Calculated properties

Q: What does optB88-vdW//r2SCAN+rVV10 give for the reaction MoCp2H2 → MoH(C5H5)2* + H* (MoCp2H2 = bis(cyclopentadienyl)dihydridomolybdenum) at a full inhibitor layer of acetic acid (bound by AcOH → C2H3O* + O* + ½ H2; 3.9 per nm²), less one molecule per cell, on clean Mo(110) (A = 1.54 nm² per cell) (remark: not checked against measurements; the inhibitors move aside, over an unknown barrier)?
A: The ΔE_rxn (separated reactants → adsorbed products) is -0.91 eV.

Task: estimate the rev-vdW-DF2//r2SCAN+rVV10 result for the reaction 1/2 Br2(g) → Br(surface) on Br-adsorbed TiN(100) (θ = 11.2 Br/nm², initially adsorbate-free surface) (surface area of 0.71 nm² per cell) (remark: not checked against measurements; a rebuilt layer, which a real surface needn't reach).
Answer: avg. reaction energy, zero to current coverage -1.36 eV and mean energy of reaction for raising the coverage from 8.4 per nm² to this value -0.52 eV

Task: estimate the LC-ωPBE-D3(BJ)/SMD//B3LYP-D4 result for the aqueous cleavage of the Hf-O bond of Hf(OH)3-OTi(OH)3 (a cluster model of doped or mixed HfO2) by water (extra explicit H2O: 3, medium: pure water, reaction: hydrolysis) (remark: this method missed its lab check; the change with temperature is unreliable; the metal has fewer neighbors than in many solids, so may react far more easily than its film; the metal may hold too few waters; ωB97M-V's barriers on metals are below measured ones; forms with a further bridge, which can be much lower, were left out).
Answer: lg(k/s⁻¹) per bond from Eyring theory in pure H2O at 80 °C 1.6 and lg(k/s⁻¹) per bond from Eyring theory in pure H2O at 160 °C 3.4

Task: estimate the r2SCAN+rVV10 result for tricarbonyl(1,3-cyclohexadiene)ruthenium adsorbed on Ru(0001), with a quarter layer of O in hcp hollows (2×2) (molecular adsorption, coverage 0.99 nm⁻²).
Answer: substrate deformation energy E_def,sub 0.93 eV, adsorbate distortion energy 2.54 eV, ΔE_int of the deformed adsorbate and slab -7.28 eV and E_ads,nl (nonlocal dispersion part of the adsorption energy) -1.19 eV

Q: What does ωB97M-V/SMD//B3LYP-D4 give for the second transition state in the aqueous cleavage of the Si-C bond of Si(OH)3-CH2NH2 (a cluster model of a low-k film, as made or after a plasma) by HF (3 further explicit waters, etchant at 1 mol/L, associative path; at this point: Si-C breaks and H transfer)?
A: The Si-C WBO (bond to leaving group) is 0.17, the IAO atomic charge at the Si centre is 1.94 e and the IAO-derived partial atomic charge on the C being displaced is -0.69 e.

Task: estimate the transition-state theory on CCSD(T)//PBE0-D3(BJ) result for the gas-phase reaction SiF3(NHMe) → SiHF3 + HN=CH2 (remark: not checked against measurements).
Answer: log10 k∞ (s⁻¹) at 200 °C -26.3, log10 k∞ (s⁻¹) at 300 °C -19.5 and log10 k∞ (s⁻¹) at 400 °C -14.6

Task: estimate the scalar-relativistic MP2 result for an isolated neutral S–S atom pair (lowest-energy state found, zero impact parameter, as a function of c.m. collision energy) (remark: not checked against measurements).
Answer: internuclear separation at closest approach for E = 1000 eV 0.4286 angstrom and internuclear separation at closest approach for E = 3000 eV 0.2636 angstrom

Task: estimate the transition-state theory on optB88-vdW//r2SCAN+rVV10 result for the reaction [C5H7N2]* + Ru(tmm)(CO)3 → [C5H7N2]Ru(tmm)(CO)2* + CO (Ru(tmm)(CO)3 = tricarbonyl(trimethylenemethane)ruthenium) at a full inhibitor layer of 1,3-dimethylimidazol-2-ylidene (bound by IMe → C5H7N2* + ½ H2; 3.4 per nm²), less one molecule per cell, on clean Cu(111) (A = 1.48 nm², P = 10 Pa) (remark: not checked against measurements; from a constrained structure, not a true saddle; with estimated vibrations).
Answer: base-10 logarithm of the unimolecular rate constant from the adsorbed state in s⁻¹ at 250 °C -18.2

Task: estimate the DFT-r2SCAN result for a nitrogen–fluorine defect pair (N_O–F_i) in α-quartz silica (in the q = 0 charge state) (remark: such values missed their lab check; the frozen core may make Si's shifts 10 to 20% too large).
Answer: initial-state chemical shift of the silicon 2p binding energy for one atom 2.0 Å from the centre of the defect, referenced to the perfect lattice -0.10 eV, initial-state chemical shift of the silicon 2p binding energy for one atom 2.1 Å from the centre of the defect, referenced to the perfect lattice -0.11 eV, initial-state chemical shift of the silicon 2p binding energy for one atom 3.2 Å from the centre of the defect, referenced to the perfect lattice 0.01 eV and initial-state chemical shift of the silicon 2p binding energy for one atom 3.7 Å from the centre of the defect, referenced to the perfect lattice -0.03 eV

Q: What does transition-state theory on ωB97M-V//r2SCAN+rVV10 with a CCSD(T) cluster correction give for the reaction NH2* + HCOOH → O2CH* + NH3 (surface group's replacement) on β-phase Si3N4(10-10) with surface group densities of 4.5 nm⁻² (NH2) and 4.5 nm⁻² (NH) (A = 1.32 nm² per surface cell) (remark: not checked against measurements; a barrierless path may exist)?
A: The lg(k/s⁻¹), adsorbed state → TS, at 300 °C is 2.7 and the lg(k/s⁻¹), adsorbed state → TS, at 400 °C is 4.1.

Task: estimate the rev-vdW-DF2 result for BuOH adsorbed on W(110), with half a layer of O in threefold hollows (2×1) (coverage 0.88 per nm², intact).
Answer: shortest bond from adsorbate O to surface W 2.25 angstrom

Task: estimate the HSE06 + Boltzmann transport with a constant mean free path result for LiCu2Si in Fm-3m (r2SCAN structure) (remark: not checked against measurements).
Answer: three-axis-averaged transverse orbital Δρ/ρ(0) at Bℓ = 100 T nm (ℓ the mean free path) 0.72 %, three-axis-averaged transverse orbital Δρ/ρ(0) at Bℓ = 1000 T nm (ℓ the mean free path) 18 %, longitudinal orbital MR ratio [ρ(B) − ρ(0)]/ρ(0) at Bℓ = 100 T nm, three-axis mean 0.31 % and longitudinal orbital MR ratio [ρ(B) − ρ(0)]/ρ(0) at Bℓ = 1000 T nm, three-axis mean 13 %